Calculated properties

crystal	case	method	remark	transition level above valence band of SnO (+1/0) [eV]
an O vacancy near the interface of amorphous Al2O3 on SnO(001)	2.7 Å into the SnO from interface 1	HSE06+D3(BJ)	one site in one model; one charge is only metastable; includes a wider rearrangement of the stack; this method missed its lab check	0.93